Sr6Se3TeS2 in C2/m, No. 12, in the Ba6Se3TeS2 lattice by GGA-PBEsol (remark: without LO-TO splitting) => highest-frequency Γ mode without LO–TO splitting 164 1/cm
antiperovskite La3InO in Pm-3m, +2.25% uniaxial strain along [110] by GGA-PBEsol => softest optical mode frequency at q = 0 (negative if unstable) 78.71 1/cm
ZnIn6SnN8 in P-42m, No. 111 by r²SCAN => ρ 6.762 g/cm³, average nearest-neighbor distance 2.098 Å, a 4.958 Å, lattice parameter c 9.839 Å, average of the 4 shortest interatomic distances from the In site 2.164 Å
TiHfO4 in I41/a, No. 88, in the TiGeO4 lattice by GGA-PBEsol => calculated band gap 3.31 eV; vs lab value: TiHfO4 (orthorhombic, Pbcn): optical gap = 3.42 eV (film, as deposited, indirect allowed transition, XPS Hf:Ti 0.48:0.52, optical absorption)
NbWAl in Imma, No. 74 by GGA-PBEsol => intrinsic resistivity at 300 K 44.6 μΩ cm
Cr3N in P6322, No. 182, biaxial ε∥ = -1.5%, (0001) plane by HSE12s => softest optical mode frequency at q = 0 (negative if unstable) -217.1 1/cm
ZrW5N6 in P-3m1, No. 164 by MN15-L => density of states N(E) averaged over approximately EF ± 0.4 eV 0.523 states/eV per atom
SrCaFe4Ge4 in Cmmm, No. 65 by PET-OMat-S (machine-learned potential) (remark: without LO-TO splitting) => highest-frequency Γ mode without LO–TO splitting 290 1/cm